{"compound": "LaCaIO6", "space_group": "P-31c", "method": "PBE", "mass per unit volume [g/cc]": 4.89, "crystal binding energy relative to isolated atoms [eV atom⁻¹]": 4.72}
{"compound": "zinc-blende CoO", "space_group": "F-43m", "method": "r2SCAN+U+rVV10", "formation enthalpy [eV atom⁻¹]": -1.19, "observed": "CoO (cubic, Fm-3m): formation enthalpy -239.3 kJ/mol (298 K)"}
{"compound": "Co2Na2O5", "space_group": "Ccc2", "method": "r²SCAN", "magnetic moment [μB per atom]": 0.00}
{"compound": "Rh2CoFe3Si2", "space_group": "P-4m2", "method": "r²SCAN", "mass per unit volume [g/cc]": 8.37, "crystal binding energy relative to isolated atoms [eV atom⁻¹]": 5.31, "electronic DOS g(EF) [per eV per atom]": 0.18}